Computed values

Compound	Case	Theory	Remark	Binding energy of F relative to interstitial F at 4.0 Å into the amorphous HfO<sub>2</sub>, positive for bound, E<sub>F</sub> at the a-InGa<sub>3</sub>Zn<sub>2</sub>O<sub>8</sub> VBM [eV]	Binding energy of F relative to interstitial F at 4.0 Å into the amorphous HfO<sub>2</sub>, positive for bound, E<sub>F</sub> at the a-InGa<sub>3</sub>Zn<sub>2</sub>O<sub>8</sub> midgap [eV]
F-decorated O vacancy near the interface of amorphous HfO<sub>2</sub> on amorphous InGa<sub>3</sub>Zn<sub>2</sub>O<sub>8</sub>	z = 1.0 Å into amorphous HfO<sub>2</sub>, with z = 0 at interface 1	HSE06	one site in one model; includes a wider rearrangement of the stack; a lower structure may be missing; not checked against measurements	0.98	0.98